First-principles data

r²SCAN run on Y₂Co₂In in Cmmm, No. 65 finished: theoretical density = 6.48 g/cm³, decomposition energy ΔEd (compound minus competing phases) = 13 meV per atom, E_coh = 4.36 eV per atom, N(EF) = 0.51 per eV per atom
PBE run on VOBr in I4/m finished: net magnetization = 0.67 μB/atom